Simulation summary

PBEsol ΔSCF on r²SCAN+rVV10 geometries run on clean TiN(100), C atom (bonded to H and 2 C, and to Ti of the surface) of intact adsorbed (benzene)(1,3-cyclohexadiene)ruthenium, 0.86 nm⁻² coverage (remark: its lab check passed, but had no case like this; partly dissociated, with a bond stretched by over 18%) finished: Fermi-referenced C 1s XPS binding energy calibrated to a single measured peak = 284.53 eV
ωB97M-V//ωB97X-D3(BJ) run on gaseous Rh(EtCp)(CO) finished: multiplicity of the electronic ground state = 1
rev-vdW-DF2 run on isolated Ni adatom on Cl-terminated Si(100)-(2×1) (one Cl per dimer atom) (remark: the same calculation in r2SCAN+rVV10 missed its lab check on barriers; it lies within the top layers, so is no ordinary adatom) finished: hopping diffusion barrier E_hop along the lowest-barrier direction = 1.108 eV, Ea for hopping along the second-fastest diffusion direction = 1.138 eV
transition-state theory on HSE06-D3(BJ)//r²SCAN+rVV10 run on amorphous SiO2 with 4.1 OH per nm², tetrakis(dimethylamido)hafnium adsorbed on a full inhibitor layer of tris(dimethylamino)(methyl)silane (bound by SiMe(NMe2)3 + H* → SiC5H15N2* + C2H7N; 1.4 per nm²), 1.45 nm² cell, gas at 10 Pa (remark: not checked against measurements; one patch of a glass that a learned potential made; the slab has a lower form; with estimated vibrations) finished: log10 of the equilibrium fractional coverage by the intact molecule at 250 °C, ignoring reactions = -6.6
optB88-vdW//r²SCAN+rVV10 run on W (110), bare, reaction Hf(OtBu)4 → Hf(OtBu)3* + OtBu* (Hf(OtBu)4 = tetrakis(tert-butoxo)hafnium) at a full inhibitor layer of ethanol (bound by EtOH → C2H5O* + ½ H2; 6.7 per nm²), less one molecule per cell,, surface cell area 1.48 nm² (remark: not checked against measurements; a product has no bond to the surface, and might desorb; includes a rearrangement of the surface; the inhibitors move aside, over an unknown barrier; the reference layer relaxed to a lower form) finished: reaction energy from the separated reactants to the adsorbed products = 0.55 eV
LAK on r²SCAN geometries run on Ga2O3 with an amorphous structure, O atom (bonded to 3 Ga; 2.27 Å from the defect) at an O vacancy (charge +2; the missing O was bonded to 3 Ga; nearest metals Ga at 1.7 Å, Ga at 2.0 Å, Ga at 2.0 Å, Ga at 3.0 Å and Ga at 3.5 Å) (remark: such values missed their lab check; a learned potential made the glass; includes a lasting rearrangement of the glass) finished: ¹⁷O quadrupolar coupling constant C_Q = 5.78 MHz
DD-r²SCAN run on m-hafnium oxide, Os substituting for Hf, M_tot = 2 μ_B at q = +2, M_tot = 3 μ_B at q = +1 (remark: a lower electronic state was found; the carrier changes its orbital on the way; such barriers missed their lab check, and real ones can be far lower) finished: ΔEb for e⁻ capture (Marcus), initial charge state +2 = 1.85 eV
r²SCAN ΔSCF on r²SCAN+rVV10 geometries run on bare (0001)-oriented ruthenium surface, surface Ru atom (bonded to 9 Ru, and to N of the adsorbate; 0.1 Å above the adsorbate-free surface's top heavy atom) beside intact adsorbed NH3, 0.99 nm⁻² coverage finished: Fermi-referenced Ru 3d5/2 XPS binding energy calibrated to a single measured peak = 279.84 eV, Ru 3d5/2 core-level shift with respect to the substrate line = -0.15 eV, initial-state contribution to the Ru 3d5/2 core-level shift relative to the substrate peak = -0.13 eV, final-state contribution to the Ru 3d5/2 core-level shift relative to the substrate peak = -0.02 eV